With RPBE//rev-vdW-DF2, we obtain for the MoSi₂(112) surface reaction MoCl₄* → MoCl₃* + Cl* (tetragonal structure, Si-terminated slab, 8.1 at./nm² of preadsorbed Cl) (cell cross-section 1.24 nm^2) (remark: the layer has a lower arrangement that the search missed; the surface itself rearranges; may include a further rebuilding of the surface; no saddle, and the path may rise further) a peak energy of the proposed reaction pathway with respect to the gaseous reactant of 4.38 eV.